Crystal	Symmetry	System	Theory	Result
SnCd2STeSe	Cmcm	constrained to the Pb2SnSTeSe lattice	r²SCAN	density of states within about 0.4 eV of the Fermi level 0.188 states/eV per atom
Al2Ir2FeMnSc2	P-4m2	-	rVV10	lowest optical phonon at the zone centre (negative if imaginary) 87.59 cm⁻¹
TaCo6Cu	P4/mmm	-	rMS-RPBEl	net moment 0.9 μB/atom
SnFeNbLi	F-43m	-	r²SCAN	mean electron mass 0.43 m_e
Sc2TaMn	Imm2	-	GGA-PBEsol	density of states within about 0.2 eV of the Fermi level 0.869 states/eV per atom; mean Fermi velocity 2.699 10⁵ m/s; shear modulus (Hill average) 57.74 GPa; Young's modulus (Hill average) 147.1 GPa; Poisson's ratio (Hill average) 0.274; longitudinal speed of sound in a polycrystal 4.952 km/s
TiWPb2O6	C2/m	-	GGA-PBEsol	bulk modulus 195 GPa
C14H8S2	P2_1/c	at 8 GPa	DD-RSH-CAM	calculated smallest direct gap 3.156 eV
Ca2GeSb2	Cmc2_1	-	PET-OMat-S (machine-learned potential)	lowest optical phonon at the zone centre (negative if imaginary) 36.14 cm⁻¹